Computed values

* M-phase (P21/c) HfO2 (111) film with 5 layers of metal ions and vacuum on both sides, at +1.5% biaxial strain, bare: r2SCAN+rVV10 (remark: not checked against measurements) mean cation q_Bader (cation layer 1 from the surface, two-face average) 2.62 e, mean cation q_Bader (cation layer 2 from the surface, two-face average) 2.66 e, mean cation q_Bader (cation layer 3 from the surface, two-face average) 2.65 e
* substrate-free Hf0.5Zr0.5O2 film with a thickness of 6 cation layers, cut parallel to the (010) plane of the polar Pca21 crystal, polar axis c, Hf and Zr in alternate planes, with 2 HCl taken up on each face per 27 Å² cell: r2SCAN+rVV10 (remark: not checked against measurements) mean cation q_Bader (cation layer 1 from the surface, two-face average) 2.62 e, mean cation q_Bader (cation layer 2 from the surface, two-face average) 2.67 e, mean cation q_Bader (cation layer 3 from the surface, two-face average) 2.67 e
* substrate-free ZrO2 film with a thickness of 4 cation layers, cut parallel to the (111) plane of the polar Pca21 crystal, polar axis c, with 4 H2O taken up on each face and 1 × (H⁺ taken off on the positive face and H⁺ added on the negative face) per 46 Å² cell: r2SCAN+rVV10 (remark: not checked against measurements) average net cation charge from Bader analysis in cation layer 1, counted from the face with positive bound charge 2.68 e, average net cation charge from Bader analysis in cation layer 2, counted from the face with positive bound charge 2.68 e, average net cation charge from Bader analysis in cation layer 3, counted from the face with positive bound charge 2.68 e, average net cation charge from Bader analysis in cation layer 4, counted from the face with positive bound charge 2.68 e